α-cristobalite SiO2(101) with 4.9 single silanols per nm², band of the torsion of OH bonded to Si (mixed with the C-O stretch of O bonded to Al and C; the lower in wavenumber of 2 such; one mode per cell) at the reacting site after the step O-SiMe3* + AlMe2(OiPr) → O-AlMe(OiPr)* + SiMe4 (earlier: SiMe3(NMe2) binds at O-H and loses NMe2 as HNMe2), 1.6 nm² cell by DFT (PBEsol) (remark: not checked against measurements; the product may have lower forms; rough, from few k-points) -> integrated IR absorption intensity per cell, summed over both in-plane polarisations 63 km/mol
gas-phase dissociative ionization e⁻ + SeH(NMe2) → SeH + NMe2⁺ (rearranged) + 2 e⁻ by ωB97M-V//ωB97X-D3(BJ) (remark: not checked against measurements) -> thermochemical threshold E_th(0 K) 7.73 eV
*H2O → *OH + *H on CO*-precovered Ir(111), 7.8 CO* nm⁻², 1.03 nm² of surface per periodic cell by rev-vdW-DF2 (remark: the layer rearranges into a higher form than its reference, and a lower one may exist) -> length of the breaking O-H bond in the transition state 1.48 Å, transition-state imaginary-mode wavenumber with immobile slab atoms, sign dropped 911 1/cm, Q_ads^TS (Bader, net) -0.21 e, ΔE_ZPE‡ for the forward reaction -0.17 eV
pristine Ge(001)(2×1), band of the rock of BH2 bonded to two Ge (mixed with the bend of GeH bonded to B and two Ge; one mode per cell) at the reacting site after the step BH3(g) → BH2* + H* (at the two atoms of one dimer (bare Ge and bare Ge)), cell covering 2.6 square nanometres by DFT (PBEsol) (remark: other bonds also changed, which the equation doesn't show; the product may have lower forms) -> harmonic vibrational wavenumber ν̃ 541 1/cm